DFT results

an N dangling bond (backed by two Ga and one Al) near the interface of Al2O3 on Al0.25Ga0.75N(0001) (1.1 Å into the Al0.25Ga0.75N from interface 2, the N face, (000-1), of Al0.25Ga0.75N against Al2O3, total charge +1, reaction: among the atoms of N-H + H on an anion, a step that breaks N-H and O-H and forms N-H and O-H) was studied in r2SCAN (remark: one path at one site in one model; not checked against measurements), where its energy of the initial configuration referenced to the lone neutral dangling bond, a free H<sub>2</sub> molecule and a hole at the Al<sub>0.25</sub>Ga<sub>0.75</sub>N VBM equals -3.01 eV and its energy of the final state with respect to the bare neutral dangling bond, a free H<sub>2</sub> molecule and a hole at the Al<sub>0.25</sub>Ga<sub>0.75</sub>N valence band maximum equals -3.01 eV.
the •Ga≡N3 defect near the interface of SiO<sub>2</sub> on polar-face Al<sub>0.25</sub>Ga<sub>0.75</sub>N (0.6 Å into the Al0.25Ga0.75N from interface 1, the metal face, (0001), of Al0.25Ga0.75N against SiO2, total charge +1, reaction: Ga-H + H on an anion → bare Ga + H2) was studied in HISS (remark: one path at one site in one model; the reactants have a lower arrangement; not checked against measurements), where its energy of the initial configuration referenced to the lone neutral dangling bond, a free H<sub>2</sub> molecule and a hole at the Al<sub>0.25</sub>Ga<sub>0.75</sub>N VBM equals -3.94 eV.